## Y8C2BiSb3 (Amm2, orthorhombic)
r²SCAN results
volume: 26.0 Å³/atom

## Mg2CoSn (P63/mmc, hexagonal)
GGA-PBEsol results
density of states within about 0.4 eV of the Fermi level: 0.638 states/eV per atom

## RbNaPb2As2 (11-20) (P3m1, trigonal), 8.5-Å-thick slab
r²SCAN results
ionization energy: 3.40 eV

## Ba3La3As2PSe3 (Cm, monoclinic)
r²SCAN results
transverse speed of sound in a polycrystal: 2.434 km/s
elastic Debye temperature: 251.3 K

## Sb6S4Te5 (Cm, monoclinic), two-dimensional structure, number of layers: 1
r2SCAN+D3(BJ) results
formation energy: -0.13 eV/atom

## Hf5ZrN5 (C2/m, monoclinic), neutral V_N defect (site 1 of 3), 33-atom supercell, referenced to the pure elements
GGA-PBEsol results
formation energy: 3.58 eV

## Cu4NiSi2S7 (P1, triclinic), Ge_Si defect, 1/4 substitution
HSEsol results
net spin moment of the cell: 4 μB
largest spin moment on one atom: 1.420 μB

## CdZn4SeTe4 (Imm2), (100) surface, 4.3 Å film
GGA-PBEsol results
surface energy: 0.28 J/m2

## Cd4ZnO5 (R3m), Ga substituting for Zn, 1 in 4
r2SCAN+rVV10 results
substitution energy: -1.21 eV

## palmierite-type Ba3Nb2O8, Br_O defect (2-fold site), 1/16 substitution
r²SCAN results
lattice constant a: 6.109 Å
lattice constant c: 21.99 Å
mean distance from the doped site to its nearest neighbour: 2.478 Å
change in volume per atom: 4.545 %

## YBiSe (100) (P4/nmm, tetragonal), 10.6-Å-thick slab
rev-vdW-DF2 results
remark: doubtful
density of states within about 0.2 eV of the Fermi level: 0.390 states/eV per atom

## neodymium phosphide (NdP) (Fm-3m, cubic), (001)-oriented surface, 8.7-Å-thick slab
PET-OMat-S (machine-learned potential) results
surface energy: 0.69 J/m2